Simulation summary

CaNbF6 [R-3m, #166]
functional: r²SCAN
theoretical band gap: 0.69 eV

Rh2InSn2 [P-3m1, #164], (11-20) facet, slab: large
functional: r²SCAN
adsorption energy of H by r2SCAN: -0.25 eV
adsorption energy of S by r2SCAN: -0.72 eV
adsorption energy of H less that of S by r2SCAN: 0.47 eV

Mg2ZrO4 [C2/m, #12]
functional: r²SCAN
density: 3.76 g/cm³
energy above competing phases: 98 meV/atom
cohesive energy: 6.13 eV/atom

Zr4TaC5 [I4/m, #87], (001) facet
functional: r²SCAN
adsorption energy of whole NH3 in r2SCAN: -0.83 eV

Ni2ZrSi [P63/mmc, #194], (10-12) facet
functional: r²SCAN
work function: 4.00 eV

EuBe3O4 [P-62c, #190]
functional: r²SCAN
remark: the magnetic order is undecided
largest atomic moment: 6.77 μB
magnetisation: 1.01 T
lead of parallel spins over the best other order: 1 meV per magnetic atom

Ra2SnO4 [I4/mmm, #139], element: O, temperature: 1200, vacancies: 2
functional: PET-MAD, by classical dynamics
log10 of O's tracer diffusion coefficient (or its upper limit) at 1200 K with 2% of its sites empty, in dynamics under a universal potential: -7.06 cm²/s
log10 of O's ionic conductivity (or its upper limit) at 1200 K with 2% of its sites empty, in dynamics under a universal potential: -1.74 S/cm
activation energy of O's diffusion with 2% of its sites empty, in dynamics under a universal potential: 0.47 eV

RaSn2O5 [C2/c]
functional: HSE06
theoretical least direct gap: 4.10 eV
theoretical band gap with spin-orbit coupling: 3.99 eV
density: 6.67 g/cm³
energy above competing phases: 6 meV/atom